Computed values

Q: What does DD-r2SCAN give for a Co-for-Y substitution (CoY) in cubic yttrium oxide [Ia-3] (Y site in a shell of 6 O, mean radius 2.28 Å, charge states +1 and 0 with net moments of 3 μB and 4 μB respectively, the +1 state being metastable) (remark: the same atoms are lower as another defect; such values missed their lab check)?
A: The lattice relaxation energy in charge state +1, starting from the relaxed structure of charge state 0 is 0.88 eV, the Huang-Rhys parameter for charge state +1, from the relaxed geometry of charge state 0 is 21, the effective phonon energy at charge +1, +1/0 configuration coordinate is 35 meV, the lattice relaxation energy in charge state 0, starting from the relaxed structure of charge state +1 is 1.13 eV, the Huang-Rhys parameter for charge state 0, from the relaxed geometry of charge state +1 is 29 and the effective phonon energy at charge 0, +1/0 configuration coordinate is 34 meV.

Task: estimate the HISS result for substitutional Bi complexed with substitutional Pt (BiSi–PtSi) in Si (silicon) (total magnetic moment 1 μB for q = 0 and 0 μB for q = -1, metastable configuration at q = -1) (remark: the spin is unsure; such values missed their lab check).
Answer: lattice relaxation energy in charge state 0, starting from the relaxed structure of charge state -1 0.09 eV, Huang-Rhys parameter for charge state 0, from the relaxed geometry of charge state -1 4.2, effective phonon energy at charge 0, 0/-1 configuration coordinate 22 meV, lattice relaxation energy in charge state -1, starting from the relaxed structure of charge state 0 0.08 eV, Huang-Rhys parameter for charge state -1, from the relaxed geometry of charge state 0 4.0 and effective phonon energy at charge -1, 0/-1 configuration coordinate 21 meV

Q: What does DFT-r2SCAN give for a Be-for-Zr substitution (BeZr) in baddeleyite (zirconia) (N↑ − N↓ equivalent to 1 μB at q = -1 and 0 μB at q = -2) (remark: it has rearranged away from the named sites; one charge is never the lowest (negative U); from an extrapolated curve; such values missed their lab check)?
A: The lattice relaxation energy in charge state -1, starting from the relaxed structure of charge state -2 is 0.72 eV and the Huang-Rhys parameter for charge state -1, from the relaxed geometry of charge state -2 is 17.

Task: estimate the DFT-r2SCAN result for antisite Se on the Zn sublattice (SeZn) in ZnSe (zinc selenide) (N↑ − N↓ equivalent to 0 μB at q = +2 and 1 μB at q = +1) (remark: a lower electronic state was found; one charge would lose its carrier to a band; such values missed their lab check).
Answer: lattice relaxation energy in charge state +2, starting from the relaxed structure of charge state +1 0.50 eV, Huang-Rhys parameter for charge state +2, from the relaxed geometry of charge state +1 35, effective phonon energy at charge +2, +2/+1 configuration coordinate 13 meV, lattice relaxation energy in charge state +1, starting from the relaxed structure of charge state +2 0.86 eV, Huang-Rhys parameter for charge state +1, from the relaxed geometry of charge state +2 58 and effective phonon energy at charge +1, +2/+1 configuration coordinate 14 meV